DFT results

Crystal & Space group & Case & Method & Remark & Result & expt. \\
\hline
MgZnGa$_2$Al$_2$O$_8$ & Imm2 & - & PBEsol & - & CBM effective mass 0.30 mₑ & - \\
MgCN$_2$ & R$\bar{3}$m & Pt incorporated on the Mg sublattice ($\mathrm{Pt_{Mg}}$), on 1 of 16 sublattice sites & r²SCAN & - & computed maximum bandgap in the neighbourhood of the Fermi energy 1.921 eV; computed E$_{gap}$ (HOMO-LUMO) 1.921 eV & - \\
BaW$_2$O$_6$ & C2/m & vanadium incorporated on the W sublattice, on 1 of 8 sublattice sites & optB88-vdW & doubtful: it includes the strain energy of another functional's geometry & ΔE$_{sub}$ -0.32 eV & - \\
CaPtSn & P31m & neutral Pt vacancy (next to 6 Ca and 3 Sn), 27-atom cell, from the pure elements & GAM & doubtful: it includes the strain energy of another functional's geometry & defect formation energy 1.54 eV & - \\
orthorhombic Ba$_2$In$_2$O$_5$ & - & Cd incorporated on the In sublattice ($\mathrm{Cd_{In}}$) (6-fold site), on 1 of 8 sublattice sites & r²SCAN & - & ΔE$_{sub}$ 2.68 eV & - \\
FeCo$_2$B & Pna2$_1$ & - & PET-OMat-S (machine-learned potential) & - & aggregate shear-wave velocity V$_S$ 3.366 km/s; θ$_D$ from the mean sound velocity 529.1 K & - \\
Hf$_3$AlN & Cmcm & Pb incorporated on the Hf sublattice ($\mathrm{Pb_{Hf}}$) (14-fold site), on 1 of 18 sublattice sites & HSE06 & - & density of states N(E) averaged over approximately E$_F$ ± 0.4 eV 0.417 states/eV per atom & - \\
Ti$_3$N & R$\bar{3}$c & - & PET-MAD-S 1.6 (machine-learned potential) & - & Voigt–Reuss–Hill shear modulus 77.95 GPa; Hill Young's modulus E$_H$ 202.4 GPa; c$_{11}$ 260.9 GPa; c$_{12}$ 125.0 GPa; c$_{13}$ 105.3 GPa; c$_{33}$ 312.7 GPa & - \\
BaAg$_2$SnS$_3$Se & P1 & - & PBEsol+D3 & - & computed band gap E$_g$ 0.16 eV & - \\
δ-MoN & P6$_3$mc & Re incorporated on the Mo sublattice ($\mathrm{Re_{Mo}}$) (site 1 of 2), on 1 of 16 sublattice sites & r2SCAN+SOC & - & density of states N(E) averaged over approximately E$_F$ ± 0.4 eV 0.351 states/eV per atom & - \\
Al & R$\bar{3}$m & (10$\bar{1}$1) facet, d$_{slab}$ = 12.2 Å & PET-OMat-S (machine-learned potential) & - & surface formation energy 0.74 J/m² & Al (Fm-3m): mean surface energy 0.98 J/m² (solid-vapor surface) \\
Ag$_4$Hg$_2$SeSI$_4$ & Cm & - & r²SCAN & - & mean atomic volume 32.4 Å³/atom & - \\
CaAgF$_3$ & R3c & - & HISS & doubtful & hole effective mass (harmonic mean over directions) 6.730 mₑ & - \\
Ba$_2$Se$_3$ & P$\bar{1}$ & (010) facet, d$_{slab}$ = 14.7 Å & TASK & - & ionization potential 3.41 eV & - \\
tetragonal Zn$_2$TiO$_4$ & - & Se incorporated on the O sublattice ($\mathrm{Se_{O}}$) (next to 1 Ti and 3 Zn), on 1 of 16 sublattice sites & HSE06 & - & a 6.148 Å; c-axis lattice parameter 8.468 Å; average of the 4 shortest interatomic distances from the doping site 2.398 Å; volume change per atom 5.635 % & - \\
La$_2$Rh$_2$Au & P4/mbm & neutral La on the Au site ($\mathrm{La_{Au}}$), 30-atom supercell & r²SCAN & - & density of states N(E) averaged over approximately E$_F$ ± 0.4 eV 0.577 states/eV per atom & - \\
ordered Cd$_{0.5}$Hg$_{0.5}$Te & P2$_1$/c & isolated sheet, 3 monolayers & GAM & - & ionization potential 5.15 eV & - \\
Ca$_3$MnGa$_3$Ge$_2$ & P$\bar{6}$2m & (10$\bar{1}$0) facet, d$_{slab}$ = 18.1 Å & r²SCAN & - & density of states N(E) averaged over approximately E$_F$ ± 0.2 eV 0.352 states/eV per atom; spin polarisation near the Fermi level -24.12 %; maximum atom-resolved spin moment 4.029 Bohr magnetons & - \\
beta-BaZrF$_6$ & - & - & HSE06 & - & computed E$_g$^dir 8.871 eV & - \\
UAl$_3$ & Pm$\bar{3}$m & (111) facet, d$_{slab}$ = 12.2 Å & LDA (VWN) & not the ground state; doubtful & density of states N(E) averaged over approximately E$_F$ ± 0.2 eV 1.914 states/eV per atom; spin polarisation near the Fermi level 48.80 % & - \\
TaCo$_8$ & I4/mmm & - & r2SCAN+rVV10 & - & magnetic moment per atom 1.31 μB/atom & - \\
ScTe & P6$_3$/mmc & (11$\bar{2}$0) facet, d$_{slab}$ = 4.1 Å & HSE06 & - & density of states N(E) averaged over approximately E$_F$ ± 0.4 eV 0.577 states/eV per atom & - \\
Mn$_4$CuO$_8$ & C2/m & - & r²SCAN & - & density of states N(E) averaged over approximately E$_F$ ± 0.4 eV 0.456 states/eV per atom; spin polarisation near the Fermi level 25.14 %; maximum atom-resolved spin moment 3.196 Bohr magnetons & - \\
CsLiTlBi & R3m & neutral missing Tl atom ($\mathrm{v_{Tl}}$), 32-atom supercell & r²SCAN & - & computed maximum bandgap in the neighbourhood of the Fermi energy 0.705 eV; computed E$_{gap}$ (HOMO-LUMO) 0.000 eV & - \\
Co$_2$PtNi$_3$Al$_6$ & P2/m & (100) facet, d$_{slab}$ = 12.2 Å & PET-OMat-S (machine-learned potential) & - & surface formation energy 1.67 J/m² & - \\
In$_2$Ga$_2$S$_3$Se & Cm & isolated sheet, layer count 1 & rev-vdW-DF2 & doubtful & ionization potential 6.47 eV & - \\
Ti$_2$GaC & R3m & - & PET-MAD-S 1.6 (machine-learned potential) & - & formation enthalpy -0.86 eV/atom & - \\
BeZn$_2$Te$_3$ & Imm2 & (100) facet, d$_{slab}$ = 10.4 Å & HSE06 & - & surface formation energy 0.30 J/m² & - \\
MgZn3SeTe3 & Cm & neutral Te-on-Se antisite, 32-atom cell, from the pure elements & HSE06 & doubtful: it includes the strain energy of another functional's geometry & defect formation energy 0.61 eV & - \\
ordered Sn$_{0.375}$Ge$_{0.5625}$Si$_{0.0625}$ & Cm & neutral native Ge interstitial ($\mathrm{Ge_{i}}$), 32-atom supercell & HSE06 & - & density of states N(E) averaged over approximately E$_F$ ± 0.4 eV 0.228 states/eV per atom & - \\
Th3P4-type Hf$_3$N$_4$ & - & La incorporated on the Hf sublattice ($\mathrm{La_{Hf}}$), on 1 of 12 sublattice sites & r²SCAN & doubtful & ΔE$_{sub}$ 3.69 eV & - \\
Nb$_3$Ru$_4$In & R$\bar{3}$m & - & LDA & - & density of states N(E) averaged over approximately E$_F$ ± 0.4 eV 1.025 states/eV per atom & - \\